- CdTe in F-43m, slip by 1/2[1-10] on (111), in the shuffle set: r²SCAN (remark: not checked against measurements) unstable SFE with both in-plane and out-of-plane relaxation 407 mJ/m², fraction of the full slip at which the generalized stacking fault energy peaks, also relaxed laterally 0.5
- reaction MoH2Cp2* + H* → MoHCp2* + H2* on Mo(110) precovered with 11.4 H per nm², 1.75 nm² cell: rev-vdW-DF2 (remark: the barrier may be far too high, as the path may not begin at the reactant's lowest pose) transition-state Mo–H bond length for the bond being broken 2.28 angstrom, H–H separation in the transition state for the incipient bond 0.78 angstrom, transition-state imaginary-mode wavenumber with immobile slab atoms, sign dropped 499 cm-1, net Bader charge on the adsorbate in the activated complex -0.61 e, change in forward activation energy on including zero-point energy -0.01 eV